Computed values

bare, distorted (100) surface of cubic TaN, surface Ta atom (bonded to 5 N, and to C of the adsorbate; 0.5 Å below the adsorbate-free surface's top heavy atom; one of 2 alike) beside intact adsorbed Ru(EtCp)2, adsorbate coverage of 0.65 per nm²
functional: r²SCAN ΔSCF on r²SCAN+rVV10 geometries
remark: its lab check passed, but had no case like this; the thin slab distorts; the surface is metastable, as it has a lower form; a lower magnetic state wasn't used; partly dissociated, with a bond stretched by over 18%; the slab is probably too thin, so it may be 0.4 eV off; a bond of the surface opens
core-level Ta 4f7/2 binding-energy shift (relative to the substrate's own line): -0.08 eV
initial-state part of the Ta 4f7/2 shift (relative to the substrate's own line): -0.14 eV
final-state (screening) part of the Ta 4f7/2 shift (relative to the substrate's own line): 0.06 eV

bare Ta(110), Ta atom (in Cl4Ta; bonded to 4 Cl, and to Ta of the surface) of the adsorbed product of the step TaCl5 → TaCl4* + Cl*, coverage 0.81 per nm²
functional: RPBE ΔSCF on r²SCAN+rVV10 geometries
remark: not checked against measurements; the product may have lower forms; less sure for a transition metal in a compound
core-level Ta 4f7/2 binding-energy shift (relative to Ta bonded to 5 Cl in gaseous TaCl5, after adding the adsorbate-free surface's work function): -5.58 eV

pristine Al(111), Ta atom (bonded to 5 Cl, and to 4 Al of the surface) of intact adsorbed TaCl5, adsorbate coverage of 0.91 per nm²
functional: PBEsol ΔSCF on r²SCAN+rVV10 geometries
remark: not checked against measurements; less sure for a transition metal in a compound
core-level Ta 4f7/2 binding-energy shift (relative to Ta bonded to 5 Cl in gaseous TaCl5, after adding the adsorbate-free surface's work function): -5.43 eV